DFT results

- AgCuMg$_2$Cs$_2$Se$_4$ (C2/m, no. 12): mBJ electron effective mass 0.46 m_e
- Sn2GeSi (Cm): WC volume 22.0 Å³/atom
- ZrAu$_2$CuZn$_2$ intermetallic (C2/m, no. 12): HSE06 density of states within about 0.4 eV of the Fermi level 0.445 states/eV per atom
- Mg$_2$Rh$_6$C (magnesium rhodium carbide) (Fm$\bar{3}$m, no. 225): r2SCAN resistivity at 300 K 15.9 μΩ cm
- TiSe (titanium selenide) (P4/mmm, no. 123): r2SCAN density 6.418 g/cm³, mean distance to the nearest neighbour 2.773 Å, lattice constant a 3.201 Å, lattice constant c 3.203 Å, mean distance from the Se site to its 2 nearest neighbours 2.773 Å
- In$_4$HgP$_4$S (R3m, no. 160): r2SCAN (remark: without LO-TO splitting) highest zone-center phonon 337 cm-1
- PtCuGa$_4$ intermetallic (P4/mmm, no. 123): PBEsol lowest optical phonon at the zone centre (negative if imaginary) 79.90 cm⁻¹, resistivity from phonons at 300 K (in the basal plane) 10.06 μΩ cm, resistivity from phonons at 300 K (along c) 10.87 μΩ cm, electron-phonon coupling constant λ 0.508, electrons' mean free path at 300 K 9.515 nm
- Te$_4$Bi$_3$AsSe$_2$ (Cm, no. 8): HSE06+D3(BJ) volume 29.2 Å³/atom